According to PBE+D3, ordered In₀.₃₇₅Ga₀.₆₂₅P₀.₇₅As₀.₁₂₅Sb₀.₁₂₅ (Cm, #8) (remark: doubtful: it includes the strain energy of another functional's geometry) has a ΔE_mix vs. Cm In₈P₆AsSb and Cm Ga₈P₆AsSb of 15.13 meV per atom.